- C-type Y2O3, (Hf_Y + H_i) complex, C1 geometry, q = 0: HSE06 at r2SCAN's lattice mean distance from H to 4 Y neighbours (for the defect's H) 2.316 Å